Within HISS, the O-site Cl dopant in amorphous InGaZnO (In/Ga/Zn = 2/3/1) (on the O site with neighbors Ga (1.88 Å), Ga (2.02 Å), Zn (2.12 Å) and In (2.22 Å) in the pristine host) (remark: a learned potential made the glass; not checked against measurements; one site in one model; includes a lasting rearrangement of the glass) is found to have an energy change on filling the oxygen vacancy from ½Cl2 (charge 0 before and +1 after, Fermi level at the conduction band edge, negative if favourable) of -2.05 eV and an energy change on filling the oxygen vacancy from ½Cl2 (charge +2 before and +1 after, Fermi level at the conduction band edge, negative if favourable) of -2.07 eV.
the O-site Cl dopant in amorphous InGaZnO (In/Ga/Zn = 1/3/2) (O site with d(O–Ga) = 1.82 Å and d(O–Zn) = 1.99, 2.00, 2.02 Å in the defect-free cell) was studied in HSE06 (relaxed in HSE06) (remark: a learned potential made the glass; not checked against measurements; one site in one model), where its energy change on filling the oxygen vacancy from ½Cl2 (charge 0 before and +1 after, Fermi level at the conduction band edge, negative if favourable) equals -1.20 eV and its energy change on filling the oxygen vacancy from ½Cl2 (charge +2 before and +1 after, Fermi level at the conduction band edge, negative if favourable) equals -1.64 eV.
Within r²SCAN, one Cl atom replacing one O atom in amorphous Ga-Zn oxide (Ga:Zn atomic ratio 2:1) (averaged over sites) (remark: a learned potential made the glass; not checked against measurements) is found to have an energy change on filling the oxygen vacancy from ½Cl2 (charge 0 before and +1 after, Fermi level at the conduction band edge, negative if favourable) of -1.95 eV and an energy change on filling the oxygen vacancy from ½Cl2 (charge +2 before and +1 after, Fermi level at the conduction band edge, negative if favourable) of -2.44 eV.
one N atom replacing one O atom in amorphous Ga-Zn oxide (Ga:Zn atomic ratio 5:1) (average over 4 sites with 2 Ga and 1 Zn in the first shell of the replaced oxygen) was studied in HSE (remark: a learned potential made the glass; not checked against measurements, and a related check on crystals missed), where its energy change on filling the oxygen vacancy from ½N2 (charge 0 before and -1 after, Fermi level at the conduction band edge, negative if favourable) equals -0.26 eV.
one Cl atom replacing one O atom in amorphous In-Ga oxide (In:Ga atomic ratio 1:2) (at an O site with original bond lengths of 1.94 and 1.97 Å (Ga–O) and 2.19 Å (In–O)) was studied in r²SCAN (remark: a learned potential made the glass; not checked against measurements; one site in one model), where its energy change on filling the oxygen vacancy from ½Cl2 (charge +2 before and +1 after, Fermi level at the conduction band edge, negative if favourable) equals -1.40 eV.
F on O's site in amorphous In-Zn oxide (In:Zn = 1:1) (at an O site originally bonded to Zn at 1.97 Å, In at 2.17 Å, In at 2.17 Å, In at 2.22 Å) was studied in HISS (remark: a learned potential made the glass; not checked against measurements; one site in one model), where its energy change on filling the oxygen vacancy from ½F2 (charge +2 before and +1 after, Fermi level at the conduction band edge, negative if favourable) equals -5.95 eV.